Calculated properties

According to transition-state theory on ωB97M-V//r2SCAN+rVV10, the reaction O-H* + Ru(EtCp)2 → O-Ru(EtCp)* + EtCpH (Ru(EtCp)2 = bis(ethylcyclopentadienyl)ruthenium) at a full inhibitor layer of 1,3-dimethylimidazol-2-ylidene (bound by IMe + H* → C5H9N2*; 0.7 per nm²) on a-SiO₂ (4.1 OH/nm²) (1.45 nm² cell, gas at 10 Pa) (remark: not checked against measurements; one patch of a glass that a learned potential made; the product can fall back, so it assumes a further step that takes 1 s; the slab has a lower form; with estimated vibrations) has a log10 of the net rate per site in s⁻¹ at 150 °C, for this reaction in the absence of competing ones of -21.2, a log10 of the net rate per site in s⁻¹ at 250 °C, for this reaction in the absence of competing ones of -17.9 and a log10 of the net rate per site in s⁻¹ at 350 °C, for this reaction in the absence of competing ones of -14.9.